First-principles data

At the r2SCAN level, the point defect Se<sub>Ag</sub><sup>0</sup> in Ga<sub>2</sub>AgLiSe<sub>4</sub> [I-4] (32-atom cell) shows a mean outward relaxation of the nearest neighbours around the defect of 0.086 angstrom and a largest displacement of a host atom of 0.614 angstrom.